DFT results

1. MgZnW2O8 (P2): PET-OMAD-S (machine-learned potential) ΔH_mix relative to ZnWO₄ (P2/c) and MgWO₄ (P2/c) -0.327 meV per atom
2. magnesium zinc tungsten oxide Mg₃ZnW₄O₁₆ (C2): GAM (remark: doubtful: it includes the strain energy of another functional's geometry) ΔH_mix relative to ZnWO₄ (P2/c) and MgWO₄ (P2/c) 0.020 meV per atom